DFT results

DD-PBE0 on HSE06 geometries predicts that the C_{N}–N_{O} center in disilicon dinitride oxide (Cmc21, no. 36) (charge +1, spin 1/2, about C1 symmetry, nucleus: Si with 4 N at 1.69 to 1.87 Å, 1.87 Å from the atom with the most spin) has a spin-up minus spin-down electron count in the atom's Voronoi cell of 0.004 electrons.
ωB97M-V//ωB97X-D3(BJ) gives the product complex of the gas-phase ligand exchange Rh(hfac)(CO)2 + BH3 → RhH(CO)2 + BH2OC(CF3)(CHC(CF3)(O)) (singlet; hfac: hexafluoroacetylacetonate) (remark: not checked against measurements) a H_rel (298 K, separated reactants as zero) of -81.3 kJ mol⁻¹.
HSE06 ΔSCF on r2SCAN geometries predicts that Zr_{Cd} in cadmium(II) telluride (charge +2, atom: Te with 1 Zr at 2.78 Å and 3 Cd at 2.98 Å, 2.8 Å from the defect) (remark: such values missed their lab check, which had only other elements) has a Te 3d core-level shift (CLS) referenced to the ideal bulk crystal of 0.83 eV.
r²SCAN gives a Ga atom (bonded to 5 O; 3.73 Å from the defect) at an O vacancy holding one H (charge -1; as H on metal; the missing O was bonded to 3 Ga; nearest metals Ga at 1.8 Å, Ga at 1.8 Å, Ga at 2.0 Å, Ga at 3.3 Å and Ga at 3.6 Å) in non-crystalline In-Ga oxide of metal composition In:Ga = 1:5 (remark: such values missed their lab check; a learned potential made the glass; metals trap two of the electrons, and in HSE06 such forms are almost never as stable as charge +1) a NQCC C_Q for Ga-71 of 16.8 MHz and an electric field gradient asymmetry parameter of 0.18.
r²SCAN predicts that an O atom (bonded to 1 Ga and 3 Zn; 2.65 Å from the defect) at an O vacancy holding one H (charge +1; as H on metal; the missing O was bonded to 1 Ga and 3 Zn; nearest metals Ga at 1.9 Å, Zn at 2.0 Å, Zn at 2.5 Å, Zn at 2.6 Å and Zn at 3.5 Å) in non-crystalline Ga-Zn oxide of metal composition Ga:Zn = 1:2 (remark: such values missed their lab check; a learned potential made the glass) has a C_Q(¹⁷O) of 1.81 MHz and an electric field gradient asymmetry parameter of 0.07.
GGA-PBEsol gives a 3-atom Zn cluster on Mo(110), with half a layer of O in threefold hollows (2×1) (lowest form found, unreacted with the surface) (remark: the same calculation in r2SCAN+rVV10 missed its lab check) a −E_form per atom of the adsorbed cluster, relative to isolated adatoms (positive = stable) of 0.24 eV, an energy to remove one atom from the cluster as an isolated adatom of 0.37 eV, an energy per atom above the bulk-metal reference of 0.30 eV and an E_b/n relative to isolated gas-phase atoms (positive = bound) of 1.28 eV.
rev-vdW-DF2 gives the surface reaction TaI5(a) → TaI4(a) + I(a) on the Si termination of TaSi2(10-12) in the presence of 11.8 preadsorbed Si atoms per nm² (slab area 1.53 × 10⁻¹⁴ cm² per cell) (remark: the saddle has no imaginary mode on a rigid slab) a Ta-I separation at the saddle point for the dissociating bond of 3.50 Å, a net Bader charge of the adsorbate at the transition state of -0.42 e and a ZPE(TS) − ZPE(reactant state) of -0.01 eV.
harmonic transition-state theory on r2SCAN+rVV10//rev-vdW-DF2 gives the reaction Rh(CH2CHCHCH2)(Cp)* → Rh(cyclo[CCHCHCHCH])(CH2CHCHCH2)* + H* on Rh(211) precovered with 11.2 H per nm² (slab area 1.78 × 10⁻¹⁴ cm² per cell) (remark: the same calculation in rev-vdW-DF2 missed its lab check on clean surfaces' barriers; the slab's lower magnetic state isn't used; may be too fast, as any rise to the separated fragments isn't counted) a log10 k_fwd (s⁻¹) at 200 °C of 8.2, a log10 k_fwd (s⁻¹) at 300 °C of 9.0, a log10 k_fwd (s⁻¹) at 400 °C of 9.6 and a log10(reaction probability per collision from the gas) at 300 °C, site blocking by the layer ignored of 0.0.